Computed values

* VMo2N3 [R32]: MS-PBEl atomic volume 9.6 Å^3/atom
* GaNbNi4 [C2/m]: DFT (PBEsol) (remark: without LO-TO splitting) highest optical phonon frequency at Γ 305 1/cm
* L12 TiPd3 [Pm-3m], +1% biaxial strain in the (001) plane: DFT (PBEsol) frequency of the lowest Γ-point optical mode (negative values denote imaginary frequencies) 134.9 1/cm
* AgGaSrZn2 [I4mm]: hybrid DFT (HSE06) (remark: doubtful: it includes the strain energy of another functional's geometry) formation energy from the elements -0.26 eV/atom
* Cu2InN [R-3m]: DFT (r2SCAN) density of states within about 0.2 eV of the Fermi energy 0.495 states/eV per atom, average band velocity magnitude at EF 5.772 10⁵ m/s, polarization-averaged intraband plasma energy 6.676 eV, Drude plasma frequency for light polarized in the basal plane 7.505 eV, bulk resistivity × MFP, directional mean 8.796 10⁻¹⁶ Ω m², in-plane ρλ product 7.062 10⁻¹⁶ Ω m²
* CdCsLiSe2 [I-4m2], using the CsLiCdS2 cell parameters: LAK computed minimum direct band gap 2.736 eV
* Ba2OBrI [C2/m]: DFT (PBEsol) Hill shear modulus 3.87 GPa, E_VRH 10.71 GPa, Poisson's ratio (Hill) 0.382, longitudinal sound velocity vl (polycrystalline) 2.139 km/s, transverse elastic wave velocity in the polycrystal 0.934 km/s
* Mo4V [R-3m]: DFT (LDA) density of states within about 0.2 eV of the Fermi energy 0.549 states/eV per atom